DFT results

orthorhombic Y-Pd-Ga-Sn compound Y2Pd4GaSn3 (C222) | DFT-PBEsol | electronic density of states near the Fermi level (within about 0.4 eV): 0.518 states/eV per atom
monoclinic As8Te3 (C2/m), neutral arsenic vacancy (VAs) (site 4 of 4), 33-atom cell, Te-rich | DFT (LDA) (remark: doubtful: it includes the strain energy of another functional's geometry) | energy of formation: 1.74 eV
orthorhombic gallium aluminum arsenide (Ga5Al2As7) (Imm2), germanium replacing gallium (GeGa) (site 3 of 3), 1 in 10 | DFT (r2SCAN) | a: 4.034 Å | lattice constant b: 28.18 Å | lattice constant c: 5.677 Å | ⟨dNN⟩ (dopant site, 4-fold coordination): 2.518 Å | lattice volume change on a per-atom basis: 1.131 %
monoclinic cadmium zinc selenide (CdZn2Se3) (Cc), phosphorus replacing selenium (PSe) (site 3 of 3), 1 in 18 | PET-OMAD-S (machine-learned potential) | substitutional energy: 1.57 eV
U2Pd2In (P4/mbm), (100) surface, 3.7 Å film | DFT (r2SCAN) (remark: doubtful: it includes the strain energy of another functional's geometry) | γ_surf: 1.50 J/m^2
Fe3Ge (Pm-3m), Cu substituting for Ge, 1 in 8 | SevenNet-0 (machine-learned potential) | substitutional energy: 1.11 eV
trigonal Pt3S2Se2Te2 (P3m1), neutral sulfur vacancy (VS) (site 1 of 2), 36-atom cell | r2SCAN+D3(BJ) | average outward displacement of the defect's nearest neighbors: 0.131 Å | maximum host-atom displacement: 0.268 Å
beta-lithium orthotantalate, germanium replacing tantalum (GeTa), 1 in 4 | vdW-DF2 | M_tot per cell: 1 μB | maximum local spin moment: 0.383 μB